{"formula": "CsNaHgTe2", "sg": "I-4m2", "case": "(100) surface, 7.1 Å slab", "xc": "r2SCAN meta-GGA", "E_surf [J m⁻²]": 0.32}
{"formula": "Cu2ZrTe3", "sg": "C2/m", "case": "(001) surface, 21.4 Å slab", "xc": "BEEF-vdW", "remark": "doubtful: it includes the strain energy of another functional's geometry", "E_surf [J m⁻²]": 0.35}
{"formula": "Sr3Cu2Sn4", "sg": "C2/m", "case": "(110) surface, 8.5 Å slab", "xc": "DFT (PBEsol)", "E_surf [J m⁻²]": 0.80}
{"formula": "epsilon-dititanium nitride", "case": "(001) surface, 7.5 Å slab", "xc": "DFT-LDA", "remark": "doubtful: it includes the strain energy of another functional's geometry", "E_surf [J m⁻²]": 3.15}
{"formula": "RhAuCuZn", "sg": "F-43m", "case": "(110) surface, 6.4 Å film", "xc": "DFT (PBEsol)", "E_surf [J m⁻²]": 1.64}
{"formula": "ordered In0.25Al0.75As", "sg": "P3m1", "case": "(11-20) surface, 8.2 Å slab", "xc": "DFT-LDA", "remark": "doubtful: it includes the strain energy of another functional's geometry", "E_surf [J m⁻²]": 0.75}
{"formula": "CoNi2Sn4", "sg": "C2/m", "case": "(001) surface, 5.0 Å slab", "xc": "DFT (PBEsol)", "E_surf [J m⁻²]": 1.00}
{"formula": "ordered Sn0.5Ge0.5O2", "sg": "I41md", "case": "(110) surface, 9.2 Å slab", "xc": "TM", "remark": "doubtful: it includes the strain energy of another functional's geometry", "E_surf [J m⁻²]": 1.22}
{"formula": "NbPdSi", "sg": "Pnma", "case": "(010) surface, 3.7 Å slab", "xc": "optB88-vdW", "remark": "doubtful: it includes the strain energy of another functional's geometry", "E_surf [J m⁻²]": 2.11}
{"formula": "wolframite-type magnesium molybdate", "case": "(010) surface, 11.4 Å slab", "xc": "r2SCAN meta-GGA", "E_surf [J m⁻²]": 0.58}
{"formula": "BaDy2NiO5", "sg": "Immm", "case": "(100) surface, 7.5 Å slab", "xc": "MACE-MPA-0 (machine-learned potential)", "E_surf [J m⁻²]": 1.23}
{"formula": "CdGe2O5", "sg": "P-1", "case": "(100) surface, 9.7 Å slab", "xc": "SOGGA", "remark": "doubtful: it includes the strain energy of another functional's geometry", "E_surf [J m⁻²]": 1.13}
{"formula": "ordered In0.25Al0.75Sb", "sg": "R3m", "case": "(11-20) surface, 8.8 Å slab", "xc": "HSE06 hybrid DFT", "E_surf [J m⁻²]": 0.54}
{"formula": "PtAg", "sg": "R-3m", "case": "(0001) surface, 9.4 Å slab", "xc": "r2SCAN+SOC", "remark": "doubtful: it includes the strain energy of another functional's geometry", "E_surf [J m⁻²]": 1.08}
{"formula": "Cs2HgBr", "sg": "Cmcm", "case": "(001) surface, 5.2 Å film", "xc": "r2SCAN+SOC", "remark": "doubtful: it includes the strain energy of another functional's geometry", "E_surf [J m⁻²]": 0.17}
{"formula": "HgC4N2H4Br2", "sg": "C2/m", "case": "(100) surface, 6.0 Å slab", "xc": "MS2", "remark": "doubtful: it includes the strain energy of another functional's geometry", "E_surf [J m⁻²]": 0.05}